According to WC, Hf3SeS2 (Cmcm) (remark: doubtful: it includes the strain energy of another functional's geometry) has an energy of mixing from HfSe and HfS in the P63/mmc structure of 18.22 meV/atom.